1. reaction Mo(PhEt)2(g) → Mo(s) + 2 cyclo[C(CHCH2)CHCHCHCHCH](g) + 2 H2(g), PhEt: ethylbenzene: r²SCAN+rVV10//rev-vdW-DF2 (remark: this method missed its lab check, putting depositions too far uphill) ZPE-uncorrected reaction energy (electronic energies only) 1.77 eV, reaction free energy at 200 °C with each gas at 1 bar -0.93 eV, reaction free energy at 300 °C with each gas at 1 bar -1.41 eV, reaction free energy at 400 °C with each gas at 1 bar -1.88 eV
2. one K atom on suspended single-layer 1H-WS2 with a vacancy cluster of one W plus its six nearest-neighbour S atoms, where the adatom comes to rest: r²SCAN+rVV10 (remark: this method missed its lab check) out-of-plane distance from the center plane of the sheet 2.46 angstrom
3. YAl3N4 (space group Cm), C on N's site, an ordered alloy, on the 2a site with 2 Al + 2 Y neighbours at a mean 1.99 Å, in the growth that favours it most, with chemical potentials relative to the elements of 0 eV for C and -2.67 eV for N: r²SCAN with HSE06 band edges (remark: the host itself is unstable; the chemical potentials are unsure; not checked against measurements) formation energy E_f of the defect with charge +2 for a Fermi level at the top of the valence band -1.42 eV, formation energy E_f of the defect with charge 0 for a Fermi level at the top of the valence band 1.97 eV, formation energy E_f of the defect with charge -1 for a Fermi level at the top of the valence band 4.22 eV
4. an extra Mo atom in hydrogenated amorphous silicon nitride (SiN:H) with 20% H, mean over cells' lowest sites: r²SCAN+rVV10 on r²SCAN geometries (remark: not checked against measurements; the glass is a bond-switching model; the guest binds to a flaw of the glass in some cells; charge or spin leaves the guest in some cells; inside a band) ε(4+/3+) − E_v -0.53 eV
5. In2O3 in the amorphous phase, In atom (bonded to 6 O; 3.56 Å from the defect) at interstitial H (charge -1; as H on metal; nearest metals In at 1.8 Å, In at 2.0 Å, In at 3.1 Å, In at 3.4 Å and In at 3.4 Å): LAK on r²SCAN geometries (remark: such values missed their lab check, which had only other elements; a learned potential made the glass; usually not the lowest form at this charge; includes a lasting rearrangement of the glass; the sign means little, as η is near 1) ¹¹⁵In NMR quadrupolar coupling parameter C_Q 134 MHz
6. Si–Si bond cleavage in SiH2(OH)-Si(GeH3)3 (SiGe cluster model) by H2O in aqueous solution, +3 explicit H2O, pure H2O, direct, no adduct: ωB97M-V/C-PCM//B3LYP-D4 (remark: this method missed its lab check; the change with temperature is unreliable) log10(k_Eyring/s⁻¹) per bond at 80 °C in pure water -2.6, log10(k_Eyring/s⁻¹) per bond at 160 °C in pure water -1.5
7. zircon-type HfSiO4, point defect Mo_Hf: DD-RSH-CAM E_ZPL (hole capture, initial charge -1) 5.04 eV, Franck–Condon relaxation energy on hole trapping by the -1 charge state 1.39 eV, average phonon energy for hole capture in charge state -1 73 meV, lower limit on the Huang–Rhys factor for hole capture by a center of charge -1 19.1, classical activation energy for non-radiative capture of a hole by the defect with charge -1 2.41 eV, PL peak position for radiative hole capture by the -1 charge state 3.65 eV
8. V_O point defect at the 180° DW on (100) in o-Hf0.5Zr0.5O2 (Pca2_1), with tetragonal displacements continuing across the wall and no slip of the polar layers, alternating cation planes normal to c, charge state 0, 4-fold coordinated oxygen site at (0.25, 0.25, 0.25) in reduced coordinates of the nonpolar parent, 51 Å² of wall per defect, wall motion keeping oxygen in its tetrahedral cation cage: r²SCAN+rVV10 (remark: not checked against measurements; the fixed cell favours places midway through a step; depends on the cell's width) activation energy of the single wall step that crosses the defect, taken in the easier direction 0.240 eV, domain-wall step barrier through the defect, harder direction 0.273 eV, maximum cumulative energy rise as the domain wall passes the defect, easier direction 0.337 eV, overall energy barrier for the domain wall to pass the defect, harder direction 0.390 eV
9. O vacancy near the HfO2/SiO2/Si0.75Ge0.25(001) interface (Si0.75Ge0.25 strained to Si), 0.3 Å into the Si0.75Ge0.25 from interface 1, the upper (001) face of Si0.75Ge0.25 against SiO2, total charge 0, reaction: Si-Si + HF → Si-F + H-Si: RPBE (remark: one path at one site in one model; not checked against measurements) initial-state energy on the reaction path, measured from the bare neutral site and isolated HF 0.82 eV, transition-state energy relative to the isolated neutral site and gas-phase HF 1.88 eV, E_FS − E(site⁰) − E(HF, gas) 0.30 eV
10. α-cristobalite SiO2(101) with 4.9 single Si-OH groups per nm², reaction O-H* + SiH2(NEt2)2 → O-SiH2(NEt2)* + HNEt2 (first ligand exchange), periodic surface cell, 1.63 nm²: HSE06-D3(BJ)//r²SCAN+rVV10 (remark: not checked against measurements) E_ads of the unreacted molecule (negative = bound) -1.07 eV, reaction energy with both reactants and products at infinite separation -1.05 eV, energy of the separated products relative to the separated reactants, at the best site found -1.14 eV, reaction energy ΔE, separated reactants → adsorbed products (before desorption) -1.47 eV, E_des (product) 0.42 eV
11. aqueous [Ni(HO2)3(H2O)3]⁻, octahedral, triplet, ligand bound by 3 O, protonated at O ×3; ligand, in any protonation state: peroxide: ωB97M-V/SMD//B3LYP-D4 with no outer waters lowest Wiberg bond order from Ni to the ligand's O 0.23, highest Wiberg bond order from Ni to the ligand's O 0.24, lowest Wiberg index between nickel and an aqua ligand 0.12, max Wiberg BO for Ni–aqua bonds 0.14
12. neutral Cr atom interacting with a neutral Pt atom in vacuum, most stable electronic state found, E = 0 for the dissociated atoms: scalar-relativistic Hartree-Fock (remark: not checked against measurements) pair interaction energy at an interatomic distance of 0.7 Å 721.7 eV, pair interaction energy at an interatomic distance of 0.8 Å 412.5 eV, pair interaction energy at an interatomic distance of 0.9 Å 244.6 eV
13. reaction Nb(O)H⁺(g) → NbO(g) + H⁺(g): ωB97M-V//ωB97X-D3(BJ) (remark: not checked against measurements) E_diss at 0 K 8.69 eV
14. ordered Hf0.5Zr0.5O2 (space group P21), point defect As_Zr, atomically ordered alloy, each species in equilibrium with its pure elemental phase: r²SCAN with HSE06 band edges (remark: not checked against measurements) defect formation enthalpy with the Fermi energy at midgap 8.27 eV, equilibrium charge state for a mid-gap Fermi level -1 e
15. bare Ru(0001) surface relative to amorphous Ta2O5 with 4.7 OH nm⁻², initial uptake of dicarbonyl(cyclopentadienyl)(ethyl)ruthenium with no inhibitor, under 10 Pa of precursor: transition-state theory on rev-vdW-DF2//r²SCAN+rVV10 (no better than guessing on published processes) (remark: this method missed its lab check on sticking probabilities; first steps on ideal surfaces, not a film's selectivity; one patch of a glass that a learned potential made; the slab has a lower form; this approach missed its lab check on selectivity; uptake on Ru(0001) may be too high) log10(R_Ru(0001)/R_Ta2O5) for uptake at 150 °C 6.6, log10(R_Ru(0001)/R_Ta2O5) for uptake at 250 °C 6.5, log10(R_Ru(0001)/R_Ta2O5) for uptake at 350 °C 6.4
16. perovskite-structured SrHfO3, (001)-oriented film under -2% biaxial strain, space group P21/m, pseudocubic setting with a ≤ b: DFT-PBEsol (remark: the same calculation in PBEsol on the r2SCAN+rVV10 structure missed its lab check) aa component of the electronic dielectric tensor 4.44, ε_∞ along b 4.42, ε^∞_cc 4.49
17. an adlayer of NH3 on Hf/N-terminated HfN(100), 1.03 nm² cell: harmonic free energies on RPBE//rev-vdW-DF2 (remark: not checked against measurements; rough, and ignores reactions) equilibrium adlayer density at 200 °C in 10 Pa NH3 0.0 per nm², equilibrium adlayer density at 300 °C in 10 Pa NH3 0.0 per nm², equilibrium adlayer density at 400 °C in 10 Pa NH3 0.0 per nm²
18. missing O atom with 2 H atoms added, near the boundary of amorphous HfO2 on amorphous InGaZn4O7, distance from interface 2 into the amorphous InGaZn4O7: 0.9 Å: TASK (remark: one site in one model; a metastable level in HSE06; the glass itself may hold the carrier; a nearby site is lower; a lower state of another sort isn't counted; the same calculation in HSE06 missed its lab check) +1/0 trap level above the valence band edge of amorphous InGaZn4O7 1.64 eV
19. gas-phase reaction Y(EtCp)3 + HF → Y(EtCp)2F + EtCpH: r²SCAN-D4//PBE0-D3(BJ) (remark: not checked against measurements; the reactants first form a complex; the barrier from the reactants' complex may be much higher) ΔH^‡ at 298 K for one step, referenced to isolated reactants -48.6 kJ/mol
20. SiMe2Cl2 adsorbed on bare W(110), coverage 0.88 per nm², reacted: split into SiC2H6 (on W) and 2 × Cl (on W), 2 Si-Cl bonds opened: rev-vdW-DF2 (remark: the same calculation in r2SCAN+rVV10 missed its lab check; other products may be lower) adsorption energy of the reacted state relative to the gas-phase molecule (negative if exothermic) -2.92 eV
21. bare RuAl(110), etch step HBr(g) → Br (on 2 Ru) + H (on 2 Ru) (HBr breaking its H-Br bond), 1.00 nm² cell: RPBE//r²SCAN+rVV10 (remark: not checked against measurements; a state may be no true minimum; its electronic state is in doubt; r2SCAN+rVV10's magnetism here may be an artefact) reaction energy relative to the separated reactants -1.84 eV
22. calcium-doped Hf0.5Zr0.5O2 in the polar Pca2_1 phase, Ca on 3.12% of cation sites with compensating V_O on 1.56% of O sites, (111)-oriented film at +3% biaxial strain, single Zr16Hf15CaO63 special quasirandom structure: DFT-r2SCAN (remark: not checked against measurements) average low-frequency dielectric constant at constant strain 29.9, static relative permittivity ε_r along the film normal at constant strain 28.2, mean electronic dielectric constant 4.78, ε_aa(0) at fixed strain, a being the long axis 22.2, ε_22(0), electronic plus ionic, at fixed strain 31.9, κ along the polar axis c (static, fixed strain) 35.7
23. NiSi (space group Pnma), (201)-oriented surface, outer planes as cut: Ni/Si/Ni/Ni at depths of 0.0/0.2/0.3/1.1 Å, axes: 5.2 × 3.4 × 5.6 Å: RPBE//rev-vdW-DF2 (remark: not checked against measurements) WF 4.5 eV [measured: NiSi (Pnma): work function 4.84 eV]
24. L12 ScPd3 (space group Pm-3m): DFT-r2SCAN (remark: not checked against measurements) ρλ at constant λ 12.0 ×10⁻¹⁶ Ω m²